Calculated properties

We ran GGA-PBE on a neutral Va(N) center (site 5 of 6) in InGa₄AlN₆ (indium gallium aluminum nitride) (P3m1, no. 156) (36 atoms per supercell, pure elements as reference) and found that its defect formation enthalpy ΔH_f is 4.76 eV.

We ran PBE+D3(BJ) on a free-standing 2D crystal of WSeTe (P3̄m1, no. 164) (2-layer) and found that its average nearest-neighbour interatomic distance is 2.603 Å, its out-of-plane distance between the outermost atoms is 10.27 Å and its mean layer spacing is 6.839 Å.

When a (100) slab of TiCrO₄ (titanium chromium oxide) (Cmmm, no. 65) (9.6 Å thick film) is calculated with GGA-PBEsol, the vacuum work function is 6.30 eV.

When Eu₄SeS₃ (Pm3̄m, no. 221) is calculated with GGA-PBEsol, the cell volume per atom is 24.2 Å3/atom.

We ran revPBE on gamma-MoC (P-6m2) and found that its calculated energy gap is 0.00 eV. Experiment gives MoC (NaCl type, Fm-3m) a band gap of 0 eV (a metal, no gap).

We ran PBE+D3(BJ) on a free-standing 2D crystal of BiSbSe₃ (remark: doubtful) and found that its ionization energy is 5.88 eV.

We ran GGA-PBE on a (100) slab of PdSeS (Pca2₁, no. 29) (5.8 Å thick film) and found that its electron affinity (EA) is 4.66 eV.

We ran GGA-PBE on a Cl(O) center (site 4 of 4) in Ba₂SrHf₃O₉ (barium strontium hafnium oxide) (Cmmm, no. 65) (site fraction 1/18) (remark: doubtful) and found that its total magnetic moment per cell is 0.163 μ_B and its largest single-site spin moment (m_max) is 0.008 μ_B.